First-principles data

| Crystal | Symmetry | Theory | Result |
|---|---|---|---|
| Pd$_{12}$Mg$_3$Sc | No. 123 | r²SCAN | R(450 nm) 60 %; R(550 nm) 56 %; R(633 nm) 53 %; R(650 nm) 52 % |
| V$_4$O$_7$ | No. 2 | r2SCAN+U | VBM offset between the two spin channels 2.29 eV; conduction band edge splitting ΔE$_c$ between spin channels 1.06 eV |